| Formula | Space group | System | Method | Result |
|---|---|---|---|---|
| PdRh₂Se₄ | Fd3̄m | Ru atom occupying a Rh lattice site (Ru_Rh), 25% Ru | r2SCAN+rVV10 | density of states within about 0.4 eV of the Fermi level 0.577 states/eV per atom |
| V₅Cu | C2/m | Zn atom occupying a Cu lattice site (Zn_Cu), 1 in 4 | r2SCAN | density of states within about 0.4 eV of the Fermi level 1.110 states/eV per atom |
| pentaniobium trisilicide (Nb₅Si₃) | Fmmm | Ga atom occupying a Nb lattice site (Ga_Nb) (site 1 of 3), 1 in 20 | HSE06 | density of states within about 0.4 eV of the Fermi level 0.314 states/eV per atom |
| B2 VMn | - | - | PBEsol | density of states within about 0.4 eV of the Fermi level 0.507 states/eV per atom |
| MgHfPt14 | P4/mmm | neutral Hf-on-Pt antisite (site 1 of 5), 32-atom cell | HSE06 | density of states within about 0.4 eV of the Fermi level 0.721 states/eV per atom |
| Mg4IrCu | P4/mmm | neutral Cu-on-Mg antisite (13-fold site), 24-atom cell | optB88-vdW | density of states within about 0.4 eV of the Fermi level 0.311 states/eV per atom |
| Ti₂ZnN MAX phase | - | H atom occupying a N lattice site (H_N), 1 in 8 | HSEsol | density of states within about 0.4 eV of the Fermi level 0.390 states/eV per atom |
| CaPdNi₂ | R3̄m | neutral Ni vacancy defect (Vac_Ni), 36-atom cell | PBEsol | density of states within about 0.4 eV of the Fermi level 0.975 states/eV per atom; spin polarisation near the Fermi level -24.85 %; net spin moment of the cell 5.851 μB; largest spin moment on one atom 0.400 μB |
| Hf₃Nb₃TiC₇ | Cm | - | rev-vdW-DF2 | density of states within about 0.4 eV of the Fermi level 0.259 states/eV per atom |
| WRu₃Si₂ | P4/mmm | neutral Ru vacancy defect (Vac_Ru) (13-fold site), 24-atom cell | PBEsol | density of states within about 0.4 eV of the Fermi level 0.459 states/eV per atom |
| YScB₄ | P6/mmm | neutral C interstitial (Cᵢ), 24-atom cell | rev-vdW-DF2 | density of states within about 0.4 eV of the Fermi level 0.289 states/eV per atom |
| La₂CuGa₄Al₃ | C222 | - | BLYP | density of states within about 0.4 eV of the Fermi level 0.332 states/eV per atom |